Al3F4S4Sc (space group P3m1) (in the Al3GaS4F4 lattice) was studied in HSE06+D3 (remark: doubtful: two programs disagree under rVV10), where its mean radius of the first coordination shell around the scandium site equals 1.820 Å. Sc4CoNi3Ga8 (space group Cm) was studied in DFT-r2SCAN, where its mean radius of the first coordination shell around the scandium site equals 3.010 Å.